Computed values

Formula; Case; Functional; Remark; TS energy relative to separated reactants [eV]; Activation energy E_a referenced to the adsorbed state [eV]; Inhibitor-induced shift in transition-state energy (inhibited minus uninhibited surface, each at its best site) [eV]; Reaction energy from the separated reactants to the adsorbed products [eV]; ΔE_r for non-interacting reactants going to non-interacting products [eV]
amorphous SiO2 surface bearing 4.1 OH groups per nm²; "reaction Mo(CO)6 → Mo(CO)5* + CO at a full inhibitor layer of benzotriazole (bound by benzotriazole + OH* → C6H4N3* + H2O; 2.1 per nm²), in-plane cell area 1.45 nm²"; optB88-vdW//r2SCAN+rVV10; "not checked against measurements; one patch of a glass that a learned potential made; the slab has a lower form"; 0.50; 1.43; 0.36; 0.08; 0.37